{"formula": "tetragonal MgIrZn", "sg": "I4mm, no. 107", "xc": "PBEsol", "ρ(300 K) [micro-ohm cm]": 12}
{"formula": "orthorhombic ordered MgSe0.5S0.5", "sg": "Pmc21, no. 26", "xc": "HSE06", "theoretical VBM–CBM gap [eV]": 4.0}
{"formula": "tetragonal Zn5Cu4", "sg": "I4/mmm, no. 139", "case": "pressure: 8 GPa", "xc": "r2SCAN", "a [Å]": 7.970, "unit cell dimension c [Å]": 3.388, "mass per unit volume [g/cm³]": 8.968, "nearest-neighbor distance averaged over all atoms [Å]": 2.511, "shortest center-to-vertex distance in the Cu coordination polyhedron [Å]": 2.508, "longest Cu bond length in the first coordination shell [Å]": 2.661}
{"formula": "orthorhombic Ti3GeO8", "sg": "Pmmm, no. 47", "xc": "HSE06", "average volume per atom [Å³/atom]": 10}